DFT results

compound, symmetry, case, functional, wavenumber of the lowest-lying optical phonon at the Brillouin zone centre (negative if imaginary) [1/cm]
cubic Tl3OI, Pm-3m, -, SevenNet-0 (machine-learned potential), -126.0
tetragonal Ca3ZnN2O, P4/mmm, -, DFT (PBEsol), 128.2
C54 TiGe2, -, +1% biaxial strain in the (100) plane, DFT (PBEsol), 94.45
Hf3ZrC, Pm-3m, -, r2SCAN meta-GGA, 67.57
YAuSi, P63mc, -, DFT (PBEsol), 67.68
orthorhombic intermetallic BaIrRh, Imma, -, MACE-MPA-0 (machine-learned potential), 40.18
tetragonal intermetallic Y3Rh2Ag, P4/mmm, +1.5% biaxial strain in the (001) plane, r2SCAN meta-GGA, 52.34
trigonal magnesium zinc telluride (Mg5ZnTe6), P-31m, +1% uniaxial strain along [0001], HSE06 hybrid DFT, 45.62
hexagonal intermetallic TaRuCo, P63/mmc, at 9 GPa, r2SCAN meta-GGA, 96.79
rhombohedral ordered Si0.25Ge0.75, R3m, +3% biaxial strain in the (0001) plane, MACE-MPA-0 (machine-learned potential), 58.26
cubic intermetallic Pt7Cu, Fm-3m, -, rev-vdW-DF2, 86.11
hexagonal zirconium gold aluminum silicide (Zr3AuAl3Si2), P-62m, -, DFT (PBEsol), 91.31